Computed values

- cubic In2Ge2O7, Li-for-Ge substitution, substituted fraction x = 1/8: BEEF-vdW (remark: doubtful: it includes the strain energy of another functional's geometry) substitutional energy 5.24 eV
- tistarite (Ti2O3), Nb-for-Ti substitution, substituted fraction x = 1/16: r²SCAN+D3(BJ)-ATM (remark: doubtful: it includes the strain energy of another functional's geometry) substitutional energy 2.33 eV
- Co6HfZrTiSi6 (Fmm2): SevenNet-0 (machine-learned potential) bulk modulus K 175 GPa
- intermetallic Y6MnSn2 (10-10) (#189), 14.0 Å slab: HISS magnetic moment per atom 0.03 Bohr magnetons per atom
- beryllium zinc telluride (BeZn3Te4) (#121): hybrid DFT (HSE06) atomic volume 27.2 Å^3/atom
- intermetallic AgInBi (110) (#216), 9.6 Å slab: HSE03 calculated band-gap energy 0.00 eV
- SrAu4Sn (F-43m), neutral Sn-on-Au antisite, 24-atom cell, from the pure elements: vdW-DF3-opt1 (remark: doubtful: it includes the strain energy of another functional's geometry) ΔEf 0.04 eV
- γ-CuMoO4, F-for-O substitution (site 6 of 12), substituted fraction x = 1/24: DFT (r2SCAN) lattice parameter a 6.317 angstrom, b lattice parameter 8.007 angstrom, c 9.708 angstrom, d_avg (doped site to nearest atom) 1.915 angstrom, relative change in volume per atom 0.331 %
- TaNbPd10Ag4 (Cmmm): DFT (r2SCAN) atomic volume 15.7 Å^3/atom
- Ga2Ge2O7 (010) (#12), 4.3 Å slab: DFT (PBEsol) ionization potential (IP) 6.75 eV
- intermetallic SrAgIn (#157): DFT (PBEsol) mean density of states in a window of roughly ±0.4 eV centred on EF 0.585 states/eV per atom
- WMoS3Se (Cm), neutral Mo interstitial, 36-atom cell, from the pure elements: r²SCAN+D3(BJ) ΔEf 3.68 eV
- Pb2Se5 (P1), neutral Pb interstitial, 35-atom cell, Pb-rich: SevenNet-l3i5 (machine-learned potential) ΔEf -0.11 eV
- intermetallic VMo4 (001) (#12), 8.0 Å slab: DFT (PBEsol) vacuum work function 4.04 eV
- lithium copper oxide (Li5CuO4) (#12), (100)-oriented surface, 8.9 Å slab: hybrid DFT (HSE06) ionization potential (IP) 6.53 eV
- Mg2Ag4Ga2OF13 (#1), dopants close together: DFT (PBEsol) (remark: doubtful: the reference from which the result counts may be unsound) defect–defect interaction energy (negative if attractive) 0.304 eV